First-principles data

According to r2SCAN, cubic K3NaSn in I-43m, no. 217 has an E_f of -0.1 eV atom⁻¹.
At the r²SCAN+rVV10 level, monoclinic CdZn3Sb8 in P2_1, no. 4 shows an E_f of 0.0 eV atom⁻¹.
According to r²SCAN+rVV10, HgZn2Be7Te10 in C2 has an E_f of -0.4 eV atom⁻¹.
At the HSEsol level, orthorhombic CaCu2O3 in Cmmm, no. 65 shows an E_f of -1.5 eV atom⁻¹.
At the r2SCAN level, orthorhombic AgCuB2Se4 in P222_1, no. 17 shows an E_f of -0.1 eV atom⁻¹.
According to r2SCAN, monoclinic Pb9Cu4Se9S2 in C2/m, no. 12 has an E_f of -0.5 eV atom⁻¹.
At the r²SCANh level, orthorhombic LiGaAl3P3Se2 in Cmc2_1, no. 36 shows an E_f of -0.9 eV atom⁻¹.
According to r2SCAN, tetragonal LiAgMgGeTe4 in I-4, no. 82 has an E_f of -0.5 eV atom⁻¹.
At the r²SCAN+rVV10 level, Sr11Bi4Sb6 in I4/mmm shows an E_f of -1.1 eV atom⁻¹.
At the HSE06 level, Na6VPS8 in P-4 shows an E_f of -1.1 eV atom⁻¹.
According to r2SCAN, hexagonal KRuH3 in P6_3/mmc, no. 194 has an E_f of -0.2 eV atom⁻¹.
According to r2SCAN, CaBi6S4 in R-3m has an E_f of -0.6 eV atom⁻¹.
At the HSE06 level, SnGe2O6 in P42/mnm shows an E_f of -1.7 eV atom⁻¹.
At the HSE06 level, trigonal RbGa5SnP6 in P3m1, no. 156 shows an E_f of -0.5 eV atom⁻¹.
According to r2SCAN, rock-salt MnN in Fm-3m has an E_f of -0.6 eV atom⁻¹.
According to HSE06, cubic SrLa2O4 in Fd-3m, no. 227 has an E_f of -3.3 eV atom⁻¹.
According to r2SCAN, hexagonal ScPtIn in P-62m, no. 189 has an E_f of -1.0 eV atom⁻¹.
According to HSE06+D3, rhombohedral SnSeS in R3m, no. 160 has an E_f of -0.5 eV atom⁻¹.
At the r²SCAN+rVV10 level, trigonal Cs2RbO in P-3m1, no. 164 shows an E_f of -0.8 eV atom⁻¹.
At the r2SCAN level, monoclinic Lu6SeS4 in C2/m, no. 12 shows an E_f of -1.8 eV atom⁻¹.
At the r2SCAN level, Ta4MoReN4 in P4/mmm shows an E_f of -1.0 eV atom⁻¹.
According to r²SCAN+rVV10, rhombohedral SnBi3Sb6 in R-3m, no. 166 has an E_f of 0.0 eV atom⁻¹.
At the vdW-DF-cx level, triclinic Rb4Ge2Sb2OS7Br2 in P1, no. 1 shows an E_f of -1.0 eV atom⁻¹.
According to r²SCAN+rVV10, monoclinic Li3ScTiV3Co5Ge5 in Cm, no. 8 has an E_f of -0.4 eV atom⁻¹.
According to r2SCAN, tetragonal Sr2Ti2Ta3Fe4Sb5S2 in I-4m2, no. 119 has an E_f of -0.7 eV atom⁻¹.
According to r²SCAN+U, tetragonal Cu4GeO4 in I4_1/a, no. 88 has an E_f of -0.9 eV atom⁻¹.
At the r2SCAN level, orthorhombic Sc4Si3Se in Cmcm, no. 63 shows an E_f of -1.1 eV atom⁻¹.
At the PBEsol level, Nb2Mo2C3 in C2/m shows an E_f of -0.4 eV atom⁻¹.
According to HSE06, monoclinic Lu2Mo4O15 in P2_1/c, no. 14 has an E_f of -2.4 eV atom⁻¹.
At the rev-vdW-DF2 level, nevskite (bismuth monoselenide) shows an E_f of -0.3 eV atom⁻¹. Experimentally, it has a formation enthalpy of -44 kJ/mol (298.15 K, solution calorimetry).
At the r2SCAN level, tetragonal SrOsIrSi2 in I-4m2, no. 119 shows an E_f of -0.8 eV atom⁻¹.
At the HSE06 level, ZnThN2 in R-3m shows an E_f of -1.0 eV atom⁻¹.